r2SCAN+rVV10//rev-vdW-DF2 gives CO* → C* + O* on the Si-terminated (10-12) surface of NbSi2 (remark: not checked against measurements; the surface itself rearranges) a reaction energy relative to isolated adsorbed species, without coadsorbate interactions of -1.07 eV. r2SCAN+rVV10 predicts that the reaction SiMe2Cl2 → SiMe2Cl* + Cl* (SiMe2Cl2 = dichlorodimethylsilane) on non-crystalline Al2O3 with 7.2 surface OH groups per square nanometer (1.11 nm² surface unit cell) (remark: not checked against measurements; a product has no bond to the surface, and might desorb; one patch of a glass that a learned potential made; the slab has a lower form) has a reaction energy with the products still adsorbed and the surface annealed, referenced to the separated reactants of -1.40 eV. RPBE//r2SCAN+rVV10 predicts that the etch step (*N)SiF3 + H2O(g) + H2O(g) → *NH + H2O(g) + SiF3(OH)(g) (H2O breaking the last Si-N back bond, with a second H2O as the proton's relay; once the site has reacted with 2 HF; the site also has a dative bond) on beta-Si3N4 (0001) surface bearing 6.0 NH2 and 6.0 NH per nm² (surface unit cell of 1.50 nm²) (remark: not checked against measurements; other bonds change too; the reference surface relaxed to a lower form) has an energy of reaction between the separated reactants and the separated products of -0.70 eV. r2SCAN+rVV10//rev-vdW-DF2 predicts that the reaction NC(O)O* → CO2* + N* on Cu(111) (remark: not checked against measurements) has a reaction energy relative to isolated adsorbed species, without coadsorbate interactions of 0.36 eV. HSE06-D3(BJ)//r2SCAN+rVV10 gives the reaction H* + H* → H2(g) (recombinative desorption) at the two atoms of one dimer (Si-H and Si-H) on otherwise clean Si(001)-2×1 at ε∥ = +1.5% (surface cell area 2.44 nm²) (remark: not checked against measurements) a reaction energy to the separated products of 2.08 eV, a ΔE(ads. products), pre-desorption reaction energy of 1.99 eV and a desorption energy of the gas-phase product of 0.09 eV. r2SCAN+rVV10//rev-vdW-DF2 gives the reaction Ti(Cp)* → Ti(cyclo[CCHCHCHCH])* + H* on Si-terminated C54-TiSi2(111) (remark: this method puts whole depositions too far uphill) a reaction energy relative to isolated adsorbed species, without coadsorbate interactions of 0.62 eV. optB88-vdW//r2SCAN+rVV10 predicts that the reaction [C5H7O2]* + MoOF4 → F* + [C5H7O2]MoOF3* at a full inhibitor layer of acetylacetone (enol) (bound by Hacac → C5H7O2* + ½ H2; 3.3 per nm²) on clean (110) surface of molybdenum (1.54 nm² surface unit cell) (remark: not checked against measurements) has a reaction energy before product desorption, relative to the separated reactants of -0.81 eV. r2SCAN+rVV10//rev-vdW-DF2 predicts that the splitting of an adsorbed C2H4 molecule into 2 CH2 adspecies on Rh(211) (remark: not checked against measurements; the slab's lower magnetic state isn't used) has a reaction energy relative to isolated adsorbed species, without coadsorbate interactions of 0.30 eV. optB88-vdW//rev-vdW-DF2 gives the reaction cyclo[CH(Si)CHCHCHCH]* → (Cp)* + Si* on Si-terminated tetragonal MoSi2(112) (remark: not checked against measurements; the surface itself rearranges) a reaction energy relative to isolated adsorbed species, without coadsorbate interactions of -0.11 eV. rev-vdW-DF2 predicts that hydrogenation of the surface acac ligand to Hacac* by H2O*, leaving OH*, on Ir(211) (Hacac: acetylacetone (enol), acac: acetylacetonate) (remark: not checked against measurements) has a reaction energy relative to isolated adsorbed species, without coadsorbate interactions of -0.14 eV. optB88-vdW//rev-vdW-DF2 predicts that Ta((CH3)3CN)(NH3)* → Ta(NH3)* + (CH3)3CN* on the N-terminated ε-TaN(10-11) surface (remark: this method puts whole depositions too far uphill) has a reaction energy relative to isolated adsorbed species, without coadsorbate interactions of -0.03 eV. optB88-vdW//rev-vdW-DF2 predicts that SiH2OH* dissociation to SiHOH* + H* at the (110) surface of tungsten (remark: not checked against measurements) has a reaction energy relative to isolated adsorbed species, without coadsorbate interactions of -0.38 eV. ωB97M-V//r2SCAN+rVV10 predicts that the reaction [C2H3O2]H* + Ru(EtCp)2 → [C2H3O2]Ru(EtCp)* + EtCpH (Ru(EtCp)2 = bis(ethylcyclopentadienyl)ruthenium) at a full inhibitor layer of acetic acid (bound by AcOH + OH* → C2H3O2* + H2O; 3.9 per nm²), less one molecule per cell, on non-crystalline Ta2O5 with 4.7 surface OH groups per square nanometer (1.27 nm² surface unit cell) (remark: not checked against measurements; one patch of a glass that a learned potential made; the slab has a lower form) has a reaction energy before product desorption, relative to the separated reactants of -0.08 eV. PBE0-D3(BJ) on r2SCAN+rVV10 geometries predicts that the reaction Si-O + NH3 → Si-NH2 + H-O of one molecule with one Si-O bond in amorphous SiO_x (x = 1.75) in a supercell of composition Si40O70 (a 1.63 Å bond chosen as representative, in a 147° Si–O–Si bridge, with 3 O and 1 Si on the attacked Si and 2 Si on the leaving O) (remark: the same calculation in r2SCAN+rVV10 missed its lab check on reaction energies; the glass is a bond-switching model; other bonds change too; the attacked bond doesn't fully break) has a product-state energy with the free molecule plus empty glass as the zero of energy (negative = more stable) of 1.03 eV. HSE06-D3(BJ)//r2SCAN+rVV10 predicts that the reaction Cl* + H* → HCl(g) (recombinative desorption) at neighbouring atoms of two dimers in one row (Ge-Cl and Ge-H) on otherwise clean pseudomorphic Si0.5Ge0.5(001)-2×1 on Si (−2.0% in-plane strain) (surface cell area 2.36 nm²) (remark: not checked against measurements; one random arrangement of the alloy) has a reaction energy to the separated products of 1.67 eV, a ΔE(ads. products), pre-desorption reaction energy of 1.20 eV and a desorption energy of the gas-phase product of 0.48 eV. optB88-vdW//rev-vdW-DF2 gives dissociation of adsorbed cyclo[CH(SiH)CHCHCHCH] into adsorbed Cp and adsorbed SiH on Ru/Si-terminated CsCl-type RuSi(110) (remark: not checked against measurements) a reaction energy relative to isolated adsorbed species, without coadsorbate interactions of 0.51 eV.